DFT results

With r2SCAN, we obtain for BInLi<sub>2</sub>S<sub>4</sub> (space group I-4, tetragonal) (remark: without LO-TO splitting) a top optical phonon of 614 cm⁻¹. With WC, we obtain for YZr2N3 (space group I4/mmm) (-1% biaxial strain in the (001) plane) a volume of 12.4 Å³ per atom. With MACE-MPA-0 (machine-learned potential), we obtain for CdGeO<sub>6</sub>Te (space group P312, trigonal) (remark: without LO-TO splitting) a top optical phonon of 675 cm⁻¹. With PET-MAD-S 1.6 (machine-learned potential), we obtain for BrCd<sub>2</sub>ClF<sub>4</sub>Rb<sub>2</sub> (space group I4mm, tetragonal) a bulk modulus of 27 GPa. With HSE06, we obtain for PRuSr (space group P4/nmm, tetragonal) (ε<sub>biax</sub> = -1.6% in the (001) plane) a volume of 23.8 Å³ per atom. With PBEsol, we obtain for AuInSn2 (space group P4mm) a bulk modulus of 66 GPa. With TPSS, we obtain for Mo<sub>2</sub>TaTi (space group F-43m, cubic) a volume of 16.1 Å³ per atom. Calculations on C<sub>2</sub>MgMnO<sub>6</sub> (space group R-3, rhombohedral) (ε<sub>biax</sub> = -1% in the (10-10) plane) with PET-OMat-S (machine-learned potential) yield a lowest optical phonon at the zone centre (negative if imaginary) of 170.5 cm⁻¹. Calculations on CsAuZnSe2 (space group Cmme) with r2SCAN yield an energy of formation of -0.89 eV per atom. With HSE06, we obtain for F<sub>6</sub>HgRbSc (space group P312, trigonal) (remark: without LO-TO splitting) a top optical phonon of 479 cm⁻¹. With optB88-vdW, we obtain for Pd<sub>3</sub>PtW<sub>2</sub> (space group Pmm2, orthorhombic) a calculated band gap of 0.00 eV. Calculations on VZr2S6 (space group P-31m) with r²SCAN+D3(BJ) yield a net moment of 0.11 μB per atom. With r2SCAN, we obtain for ScZrIn (space group P63/mmc) a volume of 22.5 Å³ per atom. With HSE06+D3, we obtain for SeS2 (space group P1) a calculated smallest direct gap of 3.266 eV. With r2SCAN, we obtain for ordered AlP<sub>0.8</sub>Sb<sub>0.2</sub> (space group I-4m2, tetragonal) a density of 2.857 g/cm³, a mean distance to the nearest neighbour of 2.413 Å, a lattice constant a of 3.971 Å, a lattice constant c of 28.05 Å and a mean distance from the Al site to its 4 nearest neighbours of 2.433 Å. Calculations on Cu<sub>3</sub>Pt (space group I4/mmm, tetragonal) with r2SCAN yield a volume of 12.5 Å³ per atom.